Computed values

[harmonic transition-state theory on optB88-vdW//rev-vdW-DF2] the reaction SiH2Cl2* → SiHCl2* + H* on Si-terminated TaSi2(10-12) precovered with 3.9 N(CH3)2 per nm², 1.53 nm² cell (remark: the same calculation in rev-vdW-DF2 missed its lab check on clean surfaces' barriers; an adsorbed state may be short-lived; it may split as it lands; the layer rearranges into a higher form than its reference, and a lower one may exist; getting through the layer probably has a higher barrier): log10 of the forward rate coefficient in s⁻¹ at 200 °C = 7.7, log10 of the forward rate coefficient in s⁻¹ at 300 °C = 8.2, log10 of the forward rate coefficient in s⁻¹ at 400 °C = 8.7
[ωB97M-V/C-PCM//B3LYP-D4] In–O bond cleavage in In(OH)2(H2O)-OIn(OH)2(H2O) (a cluster model of In2O3) by HF in aqueous solution, 3 additional explicit water molecules, 1 M etchant, pathway in which the metal first binds the incoming group (remark: this method missed its lab check; includes the metal's uptake of water; the metal may hold too few waters; forms with a further bridge, which can be much lower, were left out): complexation free energy at 25 °C (reactant complex minus separated reactants) = -92.6 kJ mol⁻¹, Gibbs free energy of the first transition state (In-F bond formation) relative to the separated reactants at 25 °C = -64.8 kJ mol⁻¹, relative free energy of TS2 at 25 °C (In-O cleavage, separated reactants taken as zero) = -70.6 kJ mol⁻¹, Gibbs energy ΔG of the post-reactive complex relative to the reactants at infinite separation (25 °C) = -81.0 kJ mol⁻¹
[HSE06-D3(BJ)//r2SCAN+rVV10 with a ωB97M-V cluster correction] α-cristobalite SiO2(101) with 4.9 single silanols per nm², reaction O-H* + AlMe2Cl → O-AlMe2* + HCl (first ligand exchange), 1.63 nm² cell (remark: r2SCAN+rVV10 missed its lab check on barriers): activation energy, greatest rise from a minimum to a saddle point = 0.69 eV, TS energy relative to isolated reactants = -0.77 eV, backward barrier from an intermediate = 0.53 eV, overall barrier for reaction and desorption, taken as the largest uphill energy difference from any earlier to any later state = 0.69 eV
[PBE0-D3(BJ)//ωB97X-D3(BJ) (ωB97X-V for some structures)] NiCl2 + SiH2Cl2 → Ni(SiHCl2)Cl + HCl (silylation, gas phase) (remark: not checked against measurements; the saddle lies below the separated products): enthalpy of the singlet transition state relative to the separated reactants at 298 K = 63.0 kJ mol⁻¹
[harmonic transition-state theory on rev-vdW-DF2] the reaction Al(CH3)F* → AlF* + CH3* on Pt(111) (remark: this method missed its lab check on barriers; a bond is so stretched that an adsorbate may be little more than its pieces): log10 of the forward rate coefficient in s⁻¹ at 200 °C = 12.4, log10 of the forward rate coefficient in s⁻¹ at 300 °C = 12.4, log10 of the forward rate coefficient in s⁻¹ at 400 °C = 12.4
[ωB97M-V with measured sublimation enthalpies and rev-vdW-DF2's formation energy of the solid] reaction Ni(dmap)2(g) + 9/2 AlH3(N(CH3)3)(g) → NiAl3(s) + 3/2 AlH2(dmap)(g) + 1/2 Hdmap(g) + 9/2 N(CH3)3(g) + 5 H2(g), Hdmap: 1-dimethylamino-2-propanol, dmap: 1-dimethylamino-2-propoxide (remark: this method missed its lab check): ΔH_rxn(298 K) = -3.27 eV
[optB86b-vdW on r2SCAN geometries] tetragonal N1 W2 in I41/amd, Fe_i migration (remark: not checked against measurements; the host's order may not be its lowest; a lower, disordered structure isn't counted): E_m (3D) = 1.64 eV, solution energy at the highest saddle point, relative to bulk Fe = 5.28 eV
[RPBE//rev-vdW-DF2] elementary step SiH4* → SiH3* + H* on the Si termination of tetragonal MoSi2(112) at 8.1 nm⁻² Cl precoverage, 1.24 nm² of surface per periodic cell (remark: the layer has a lower arrangement that the search missed; the surface itself rearranges; the layer rearranges into a higher form than its reference, and a lower one may exist; may include a further rebuilding of the surface; a lower path, on which other bonds change too, may exist): E_a,app (from the gas-phase reactant) = 2.14 eV, transition-state destabilisation relative to the clean surface, both energies referenced to the gas (positive = less stable) = 1.44 eV
[rev-vdW-DF2//r2SCAN+rVV10] Cl-exchanged Ge(111):H (one H per top Ge atom) with 7.2 H per nm² converted to Cl, reaction H(surface) + HCl(g) → Cl(surface) + H2(g), simulation cell with a 1.25 nm² cross-section parallel to the surface (remark: r2SCAN+rVV10 missed its lab check on metals): mean ΔE_rxn from zero up to this coverage = -0.65 eV, mean ΔE_rxn from 4.8 nm⁻² up to this coverage = -0.55 eV
[r2SCAN+rVV10 on rescaled r2SCAN geometries] CoSi2 in Fm-3m, P trapped at a vacancy of Si, P next to 4 Co and 6 Si (remark: not checked against measurements): E_b of interstitial P to the vacancy (no ZPE, E_b > 0 for attraction) = 3.58 eV, trapping energy of interstitial phosphorus at the vacancy (positive if trapping is favourable, including r2SCAN zero-point energy) = 3.58 eV
[r2SCAN+rVV10//rev-vdW-DF2] Cu(dmap)2(ads) → Cu(CH3N(CH3)CH2CH(CH2)O)(dmap)(ads) + H(ads) on θ-CuAl2(001) with Al termination and 2.7 C2H5/nm² preadsorbed, 1.83 nm² cell, dmap: 1-dimethylamino-2-propoxide (remark: the same calculation in rev-vdW-DF2 missed its lab check on clean surfaces' barriers; the surface itself rearranges): E_a,app (from the gas-phase reactant) = -3.55 eV, transition-state destabilisation relative to the clean surface, both energies referenced to the gas (positive = less stable) = -0.45 eV
[HSE06 on r2SCAN geometries] amorphous indium zinc oxide with an atomic In:Zn ratio of 1:2, In atom (bonded to 6 O at 2.05 to 2.27 Å), defect-free quenched configuration #6 (remark: such values missed their lab check, which had only other elements; a learned potential made the glass): ¹¹⁵In C_Q = 168 MHz
[DD-RSH-CAM] bixbyite Sc2O3, Ta incorporated on the Sc sublattice (Ta_Sc), 24d Wyckoff site with 6 oxygen neighbors, average site–O distance 2.12 Å: d_NN(Ta–O) at q = +2 = 1.96 angstrom, Ta dopant offset from the lattice site at q = +2 = 0.03 angstrom, d_NN(Ta–O) at q = +1 = 1.99 angstrom, Ta dopant offset from the lattice site at q = +1 = 0.03 angstrom, d_NN(Ta–O) at q = 0 = 1.97 angstrom, Ta dopant offset from the lattice site at q = 0 = 0.40 angstrom
[HSE06-D3//r2SCAN+rVV10] InMe3 adsorbed on GaN(10-10), with one F on each top Ga and one H on each top N, coverage 1.01 per nm², intact (remark: not checked against measurements; at best metastable, as a reacted form is lower in r2SCAN+rVV10): energy of adsorption, negative when adsorption is favorable = -0.93 eV
[RPBE] Cl diffusion along the coincidence interface of Cu(111) with bcc Ta(110), coincidence lattice with 14:10 surface cells, θ = 10.2°, ε(Ta) = 3.1%, -2.7% (remark: the same calculation in r2SCAN missed its lab check; an idealized interface): segregation energy relative to the most stable site in bulk Cu (negative = favourable) = -1.20 eV
[PBE0-D3(BJ)//ωB97X-D3(BJ)] gas-phase reaction GeCl4 + (CH3)2NNH2 → GeCl3NHN(CH3)2 + HCl: molar reaction enthalpy Δ_rH at T = 298 K = 32.0 kJ mol⁻¹
[rev-vdW-DF2] clean (100) facet of MgO, ordered monolayer of the alcohol C12H26O (R-OH → RO* + H*, R = dodecyl, H* on a surface anion), molecular coverage 3.25 nm⁻², 2 per periodic cell (remark: this kind of calculation missed its lab check; such changes were mostly too negative; protons moved, so the layer isn't quite the equation's product): coating-induced vacuum level shift without band bending = 0.04 eV
[HSE06 hybrid DFT] C in Fd-3m, Mg on C's site next to interstitial H, in its lowest form at each charge (remark: the spin is unsure): P_min (q = +1, E_F at VBM), lowest principal value of the elastic dipole tensor P_ij (P > 0 for expansion) = 32.9 eV, middle principal elastic dipole moment at charge +1, Fermi level at VBM (sign convention: positive expands the crystal) = 40.7 eV, maximum eigenvalue of the elastic dipole tensor P_ij for q = +1 and E_F = E_VBM (positive = expansive) = 40.7 eV
[LAK on r2SCAN geometries] amorphous indium gallium oxide with an atomic In:Ga ratio of 1:2, In atom (bonded to 6 O; 3.93 Å from the defect) at an O vacancy (charge 0; the missing O was bonded to 2 In and 1 Ga; nearest metals In at 1.6 Å, Ga at 1.8 Å, In at 2.7 Å, Ga at 3.0 Å and Ga at 3.3 Å) (remark: such values missed their lab check, which had only other elements; a learned potential made the glass): ¹¹⁵In C_Q = -179 MHz
[r2SCAN+rVV10] MoCl5 on the bare AlN(10-10) surface, coverage 1.08 per nm², reacted: split into MoCl4 (on Al and N) and Cl (on Al), 1 Mo-Cl bond opened (remark: not checked against measurements; other products may be lower): adsorption energy with surface reaction, referenced to the gas-phase molecule (exothermic negative) = -6.67 eV
[rev-vdW-DF2] a-Si3N4 surface model with NH2 and NH terminations (areal densities of 4.3 and 4.3 nm⁻², respectively), band of the symmetric N-H stretch of NH2 bonded to Si (2 modes per cell) at the reacting site before the step N-H* + SiMe3(NMe2) → N-SiMe3* + HNMe2, cell covering 1.2 square nanometres (remark: one small patch, and a learned potential made the glass): avg. bond length (stretching bonds) = 1.022 angstrom
[rev-vdW-DF2//r2SCAN+rVV10] (2×1)-reconstructed Si0.5Ge0.5(100) surface with each dimer atom terminated by one hydrogen atom, etch step (*GeH)(*Si)2Si(OH) + H2O(g) + H2O(g) → (*Si)2Si(OH)2 + *GeH2 + H2O(g) (H2O breaking the Si-Ge dimer bond, with a second H2O as the proton's relay), target Si bound before the step to O at 1.66 Å, Ge at 2.47 Å and two Si neighbours at 2.35 and 2.36 Å, 2.47 Å bond severed, in-plane cell area 1.22 nm² (remark: not checked against measurements; one random arrangement of the alloy): coadsorption energy E_coads of both reactant molecules (negative = bound) = -0.84 eV, reaction energy from separated reactants to separated products = -0.89 eV, adsorbed product complex energy with respect to the isolated reactants = -1.18 eV, energy required to desorb the volatile reaction product = 0.30 eV
[rev-vdW-DF2] bond scission in SiH2Cl2* yielding SiHCl2* + H* on Si-terminated NiSi2(111) after adsorption of an additional 15.6 Si atoms nm⁻², 1.15 nm² of surface per periodic cell: Si-H bond length in the transition state (breaking bond) = 1.66 angstrom, magnitude of the TS imaginary frequency with the slab atoms held fixed = 222 1/cm, Bader charge on the adsorbate in the transition state (net) = -0.34 e, ZPE(TS) − ZPE(reactant state) = -0.10 eV
[DFT (PBEsol)] bare Mo(110) surface, band of the C-H stretch of CH bonded to two C and two Mo (the lower in wavenumber of 2 such; one mode per cell) at the reacting site after the step C5H5* → C5H4* + H* (earlier: Cp is adsorbed alone), cell covering 1.1 square nanometres (remark: such values missed their lab check in r2SCAN+rVV10; the product may have lower forms): harmonic vibrational frequency = 2647 1/cm
[HSE06 hybrid DFT] regular Al atom (as a self-trapping site) near the interface of amorphous Al2O3 on amorphous InGaZn4O7, 3.7 Å into the amorphous Al2O3 from interface 2, at a site bonded to 4 O, Fermi level at the VBM of amorphous InGaZn4O7 (remark: one site in one model; not checked against measurements): E_f(0) vs. as-built neutral site = 0.00 eV
[r2SCAN on PBEsol geometries] cubic Al3 Sc1 in Pm-3m, randomly distributed Mo_Sc substitutional defects, concentration 23% on the scandium sublattice, 5.8 per 100 sites overall: rough proportion of the projected density of states (PDOS) at the Fermi energy due to scandium = 40 %, rough proportion of the projected density of states (PDOS) at the Fermi energy due to aluminum = 22 %, rough proportion of the projected density of states (PDOS) at the Fermi energy due to molybdenum = 38 %
[HSE06 on r2SCAN geometries] amorphous 2:1:2 indium-gallium-zinc oxide, O atom (bonded to 2 In and 1 Ga; 3.11 Å from the defect) at an O vacancy holding one H (charge +1; as H on metal; the missing O was bonded to 1 In, 1 Ga and 1 Zn; nearest metals Ga at 1.7 Å, In at 2.3 Å, Zn at 2.4 Å, In at 3.3 Å and Zn at 3.3 Å) (remark: such values missed their lab check; a learned potential made the glass): nuclear quadrupole coupling constant C_Q of ¹⁷O = 5.19 MHz
[HSE06 on r2SCAN geometries] amorphous indium zinc oxide with an atomic In:Zn ratio of 1:1, O atom (bonded to 2 In and 2 Zn; 3.49 Å from the defect) at an O vacancy (charge 0; the missing O was bonded to 1 In and 3 Zn; nearest metals In at 1.5 Å, Zn at 1.9 Å, Zn at 2.2 Å, Zn at 2.9 Å and Zn at 3.3 Å) (remark: such values missed their lab check; a learned potential made the glass): nuclear quadrupole coupling constant C_Q of ¹⁷O = -3.76 MHz
[binary-encounter-Bethe (BEB) theory on G0W0 levels//ωB97X-D3(BJ)] gaseous InH2(OSiMe3), name: dihydrido(trimethylsiloxo)indium (remark: this method missed its lab check): total electron ionization (EI) cross-section maximum = 19.9 Å²
[transition-state theory with Eckart tunneling on r2SCAN-D4//ωB97X-D3(BJ)] the gas-phase ligand exchange MoH2(EtCp)2 + Zn(C2H5)2 → MoH(C2H5)(EtCp)2 + ZnH(C2H5) (remark: not checked against measurements): decadic logarithm of the reaction rate constant in cm³ per molecule per second at 100 °C in the high-pressure limit = -39.9, decadic logarithm of the reaction rate constant in cm³ per molecule per second at 200 °C in the high-pressure limit = -34.9, decadic logarithm of the reaction rate constant in cm³ per molecule per second at 300 °C in the high-pressure limit = -31.6, decadic logarithm of the reaction rate constant in cm³ per molecule per second at 400 °C in the high-pressure limit = -29.3
[r2SCAN+rVV10] antipolar o-Hf0.5Zr0.5O2 (Pbca) with 3.12% Ba cation substitution compensated by 1.56% vacancies on the O sublattice, ε_xx = ε_yy = -1% referred to the polar phase's (111) plane, this phase's own lowest-energy orientation, one SQS realization, Zr16Hf15BaO63 (remark: not checked against measurements): shortest pseudocubic lattice parameter = 5.009 angstrom, second-longest pseudocubic lattice parameter = 5.084 angstrom, largest pseudocubic lattice parameter = 5.246 angstrom
[ωB97X-D3(BJ)] gaseous MgCp(OSiMe3), name: (cyclopentadienyl)(trimethylsiloxo)magnesium: charge on the Mg atom from Hirshfeld population analysis (HPA) = 0.63 e, sum of Hirshfeld atomic charges over the C5H5 ligand = -0.19 e, Hirshfeld charge on the trimethylsiloxide ligand = -0.45 e